Task: estimate the r²SCAN+rVV10 result for the band of the rock of CH2 bonded to two C (the 4th highest in wavenumber of 5 such; one mode per cell) at the reacting site after the step O-H* + Ir(EtCp)(cod) → O-Ir(cod)* + EtCpH (cod = 1,5-cyclooctadiene) on α-cristobalite SiO2(101) with 4.9 single silanols per nm² (1.6 nm² cell) (remark: not checked against measurements; the product may have lower forms).
Answer: infrared intensity (per cell, field normal to the surface) 0.1 km/mol